crystal; system; method; remark; result
a-In-Ga-Mg-O (In:Ga:Mg = 1:1:1) containing an H_i defect; mean value over samples; DD-PBE0; "a learned potential made the glass; not checked against measurements"; "thermodynamic transition level (+1/-1) below E_C (most favorable site per charge state, only hydride configurations at q = -1) -0.12 eV; depth of the thermodynamic transition level ε(+1/-1) below the CBM, using the most stable site for each charge 0.27 eV"
Si–N hydrolysis at SiF2-NH in cyclic SiF2NH(SiH2NH) (silicon nitride cluster model, aq, H3PO4-assisted); extra explicit waters: 3, etchant: 1 M, mechanism: associative; ωB97M-V/SMD//B3LYP-D4; "this method missed its lab check; the change with temperature is unreliable; another path, with a much lower barrier, may be taken instead; ωB97M-V's Si-N barriers are far below those from measured etch rates"; "Gibbs free energy of activation ΔG‡ at 80 °C for the greatest climb from the reactants or any previously reached minimum 49.3 kJ/mol; per-bond log10 TST rate (rate in s⁻¹) for 1 M etchant at T = 80 °C 5.6; Gibbs free energy of activation ΔG‡ at 160 °C for the greatest climb from the reactants or any previously reached minimum 68.0 kJ/mol; per-bond log10 TST rate (rate in s⁻¹) for 1 M etchant at T = 160 °C 4.8"
reaction AlH(CH3)2* → AlH(CH3)* + CH3* on Al/Rh-terminated RhAl(110) precovered with 5.9 Cl per nm²; 1.01 nm² surface supercell; r2SCAN+rVV10//rev-vdW-DF2; "the same calculation in rev-vdW-DF2 missed its lab check on clean surfaces' barriers; the layer rearranges into a higher form than its reference, and a lower one may exist; no saddle, and the path may rise further"; "proposed-path peak energy vs. separately adsorbed products 0.42 eV; maximum energy along the proposed reaction path, relative to the gas-phase reactant -2.14 eV"
the gas-phase abstraction Ru(cymene)(chd) + CH3 → Ru(cyclo[C(CH(CH2)(CH3))CHCHC(CH3)CHCH])(chd) + CH4; chd: 1,3-cyclohexadiene, cymene: p-cymene; PW6B95-D3(BJ)//ωB97X-D3(BJ); the same calculation in ωB97M-V missed its lab check on activation energies; activation enthalpy ΔH‡ at 298 K for the doublet pathway from isolated reactants 44.4 kJ/mol
decomposition of surface-bound SiH2F to surface-bound SiH2 and fluorine adatom on Pt(111); -; RPBE//rev-vdW-DF2; "only an estimate, as no saddle converged; further bonds break past the saddle; the top lies below the separated reactants or products"; activation barrier relative to the adsorbed reactant 0.97 eV
clean rutile GeO2(110) surface; etch step SF4(g) → F (on 1 Ge) + SF3 (on 1 O) (SF4 breaking its S-F bond), 1.07 nm² supercell; r2SCAN+rVV10; "sensitive to the slab's thickness; charges from the smooth valence density"; net charge of the gas-derived atoms from Bader analysis of the adsorbed product state -0.09 e
stack of α-In2Se3 (fourfold side down), α-In2Se3 (fourfold side down) and α-In2Se3 (fourfold side up) (bottom to top) in AbBcA BaAcB AcBbA stacking; stacking listed bottom to top, anions in uppercase; optB86b-vdW; "not checked against measurements; rough, as the gap is nearly or fully closed; sensitive to the choice of valence shells"; binding energy per interface between layers 20.36 meV/Å²
diffusion of the interstitial N along the coincidence interface of NiAl(110) with Ru(0001); 8:15 surface unit cells, twist angle 30°, in-plane strain in Ru of -0.2% and -2.2%; RPBE; "the same calculation in r2SCAN missed its lab check; an idealized interface"; segregation energy relative to the same defect in bulk NiAl (negative = favourable) -1.01 eV